| formula | case | functional | remark | result |
|---|---|---|---|---|
| (001) SrTiO3/SrSnO3 perovskite SL | 1 and 1 cation planes in turn, stress-free, space group P1, pseudocubic axes a ≤ b, single domain at 0 K and fixed strain | r2SCAN+rVV10 with PBEsol's Born charges and ε∞ | this method missed its lab check; functionals disagree on how polar it is; the cell is polar, so this may be a frozen ferroelectric's response; its symmetry isn't settled; omits the quantum motion that keeps real SrTiO3 non-polar | directionally averaged static relative permittivity ε_r 70.1; total (electronic + ionic) out-of-plane dielectric constant 26.8; zero-frequency relative permittivity along a 83.9; static dielectric constant along b 99.5; c-axis static dielectric constant 26.8 |
| monoclinic (P21/c) HfO2 with Al on 6.25% of the cation sites and compensating vacancies on 1.56% of the O sites | clamped to the polar phase's (001) plane at -1% biaxial strain, in its own lowest orientation, one quasi-random Hf30Al2O63 cell | GGA-PBEsol | not checked against measurements | mean strain-clamped static permittivity, electronic plus ionic 17.7; static relative permittivity perpendicular to the film plane, strain held fixed, long axis along the normal and twofold axis lying in the plane 15.4; average high-frequency dielectric constant ε_∞ 4.88; smallest eigenvalue of the static ε_r tensor at zero strain change 14.9; median principal value of the static relative permittivity tensor, constant strain 18.8; largest principal static ε_r at constant strain 19.4 |